RPBE ΔSCF on r2SCAN+rVV10 geometries run on bare Cu(111) slab, surface Cu atom (bonded to 9 Cu, and to Cl of the adsorbate; 0.1 Å above the adsorbate-free surface's top heavy atom; one of 2 alike) beside intact adsorbed MoO2Cl2, coverage 1.14 per nm² (remark: its lab check passed, but had no case like this; partly dissociated, with a bond stretched by over 18%; at best metastable, as a reacted form is lower) finished: Cu 2p3/2 XPS peak position on a Fermi-referenced binding-energy scale calibrated with one measured line = 932.55 eV, Cu 2p3/2 core-level shift with respect to the substrate line = -0.26 eV